When HfTaN (P4/nmm) is calculated with the Boltzmann equation for a metal (r2SCAN, scaled by Ziman's formula, with PBEsol's spin-orbit correction), the ρph(77 K) from Ziman's formula (r2SCAN, with any SOC correction) is 4.23 μΩ-cm.
We ran the Boltzmann equation for a metal (r2SCAN, scaled by Ziman's formula, with PBEsol's spin-orbit correction) on Hf₄C₃N (R3̄m) and found that its ρph(77 K) from Ziman's formula (r2SCAN, with any SOC correction) is 1.20 μΩ-cm.
When Ti₂TaGe₂ (P4/mbm) is calculated with the Boltzmann equation for a metal (r2SCAN, scaled by Ziman's formula, with PBEsol's spin-orbit correction), the ρph(77 K) from Ziman's formula (r2SCAN, with any SOC correction) is 2.99 μΩ-cm.
When Ta3NbSe2 (P4mm) is calculated with the Boltzmann equation for a metal (r2SCAN, scaled by Ziman's formula, with PBEsol's spin-orbit correction), the ρph(77 K) from Ziman's formula (r2SCAN, with any SOC correction) is 26.69 μΩ-cm.
We ran the Boltzmann equation for a metal (r2SCAN, scaled by Ziman's formula, with PBEsol's spin-orbit correction) on HfTiC₂ (R3̄m) and found that its ρph(77 K) from Ziman's formula (r2SCAN, with any SOC correction) is 0.83 μΩ-cm.
When Ta₂Si (Pnma) (spin-orbit: if heavy) is calculated with the Boltzmann equation for a metal (r2SCAN, scaled by Ziman's formula, with PBEsol's spin-orbit correction), the ρph(77 K) from Ziman's formula (r2SCAN, with any SOC correction) is 5.46 μΩ-cm.
We ran the Boltzmann equation for a metal (r2SCAN, scaled by Ziman's formula, with PBEsol's spin-orbit correction) on Th3Au (Cmcm) and found that its ρph(77 K) from Ziman's formula (r2SCAN, with any SOC correction) is 14.22 μΩ-cm.
We ran the Boltzmann equation for a metal (r2SCAN, scaled by Ziman's formula, with PBEsol's spin-orbit correction) on Hf₃GaC₂ (P6₃/mmc) and found that its ρph(77 K) from Ziman's formula (r2SCAN, with any SOC correction) is 4.03 μΩ-cm.
We ran the Boltzmann equation for a metal (r2SCAN, scaled by Ziman's formula, with PBEsol's spin-orbit correction) on Hf₂MoIn (P4/mmm) and found that its ρph(77 K) from Ziman's formula (r2SCAN, with any SOC correction) is 5.62 μΩ-cm.
When Sc₆Bi₅Te (C2/m) is calculated with the Boltzmann equation for a metal (r2SCAN, scaled by Ziman's formula, with PBEsol's spin-orbit correction), the ρph(77 K) from Ziman's formula (r2SCAN, with any SOC correction) is 3.93 μΩ-cm.
When Sn₃Te₄ (R3̄m) (spin-orbit: if heavy) is calculated with the Boltzmann equation for a metal (r2SCAN, scaled by Ziman's formula, with PBEsol's spin-orbit correction), the ρph(77 K) from Ziman's formula (r2SCAN, with any SOC correction) is 22.24 μΩ-cm.
We ran the Boltzmann equation for a metal (r2SCAN, scaled by Ziman's formula, with PBEsol's spin-orbit correction) on La₃HgO (Imma) and found that its ρph(77 K) from Ziman's formula (r2SCAN, with any SOC correction) is 14.00 μΩ-cm.
We ran the Boltzmann equation for a metal (r2SCAN, scaled by Ziman's formula, with PBEsol's spin-orbit correction) on alpha-WSi₂ and found that its ρph(77 K) from Ziman's formula (r2SCAN, with any SOC correction) is 1.03 μΩ-cm.
When Hf₂ZrGaN (Cmcm) is calculated with the Boltzmann equation for a metal (r2SCAN, scaled by Ziman's formula, with PBEsol's spin-orbit correction), the ρph(77 K) from Ziman's formula (r2SCAN, with any SOC correction) is 4.54 μΩ-cm.
We ran the Boltzmann equation for a metal (r2SCAN, scaled by Ziman's formula, with PBEsol's spin-orbit correction) on Y₂Th (R3̄m) and found that its ρph(77 K) from Ziman's formula (r2SCAN, with any SOC correction) is 8.70 μΩ-cm.
We ran the Boltzmann equation for a metal (r2SCAN, scaled by Ziman's formula, with PBEsol's spin-orbit correction) on AcPtAl3 (I4mm) and found that its ρph(77 K) from Ziman's formula (r2SCAN, with any SOC correction) is 4.17 μΩ-cm.